Computed values

| compound | theory | result |
|---|---|---|
| BaF₂(111)/WS₂(0001) | r2SCAN+rVV10 | work of separation 0.26 J/m²; shortest nearest-neighbor distance across the interface 2.90 Å; interfacial dipole shift -0.09 eV |
| hexagonal BN(0001)/Mg₃NF₃(100) | r2SCAN+rVV10 | work of separation 0.41 J/m²; shortest nearest-neighbor distance across the interface 1.65 Å; interfacial dipole shift 0.49 eV |
| Pm-3m PrMg(110) on P31c Si3N4(10-10) | r2SCAN+rVV10 | shortest nearest-neighbor distance across the interface 2.05 Å; interfacial dipole shift -2.63 eV |
| Ge(110) with a Nb₃Au₂ overlayer | DFT-r2SCAN | specific interfacial energy 0.60 J/m² |